Compound	Case	Method	Remark	¹⁷O NMR quadrupolar coupling parameter C_Q [MHz]
amorphous InGaZnO$_4$ (a-InGaZnO$_4$)	O atom (bonded to 1 In, 1 Ga and 1 Zn; 1.78 Å from the defect) at interstitial H (charge -1; as a hydroxyl; nearest metals Zn at 2.4 Å, Ga at 2.7 Å, In at 2.8 Å, In at 2.9 Å and Zn at 3.3 Å)	HSE06 on r2SCAN geometries	such values missed their lab check; a learned potential made the glass; metals trap two of the electrons, and in HSE06 such forms are almost never as stable as charge +1; includes a lasting rearrangement of the glass	-3.80